Simulation summary

We ran DFT-HSE06 on the dangling bond of a carbon antisite (top-layer silicon site, bonded to three carbon atoms) near the polar-face 4H-SiC–SiO2 interface of model 4 (0.9 Å into the 4H-SiC from interface 1, the Si face, (0001), of 4H-SiC against SiO2, total charge 0, reaction: C-H + NH3 → C-NH2 + H2) (remark: one path at one site in one model; the bonds that change differ from those named; not checked against measurements) and found that its Ea (forward) is 3.90 eV, its barrier height for the reverse reaction is 2.94 eV and its EFS − EIS is 0.95 eV.
We ran RPBE on a Si dangling bond (backed by three Si, a centre of the Pb family) near the interface of SiO2 layer on Si(001) (0.9 Å into the Si from interface 1, total charge 0, reaction: Si• + H2 → Si-H + H) (remark: one path at one site in one model; the released atom ends up bonded, not free; the same calculation in HSE06 missed its lab check) and found that its Ea (forward) is 0.38 eV.